4H-SiC (P63mc) doped with germanium to 1.0×10²¹ cm⁻³ (2.08% of the carbon sites), neutral dopant in a periodic supercell, quasi-cubic site with 4 Si neighbors, undoped r2SCAN lattice parameters, 3m site symmetry, without SOC | HSE06 on r2SCAN geometries (remark: not checked against measurements; another form is close in energy, and other methods may prefer it) | mean energy of the Ge p level in the valence band (above the valence band edge) -0.27 eV | bottom of the Ge p level in the valence band (above the valence band edge) -0.29 eV | top of the Ge p level in the valence band (above the valence band edge) -0.25 eV | filling of the Ge p level in the valence band 100 % | share on Ge of the Ge p level in the valence band 26 %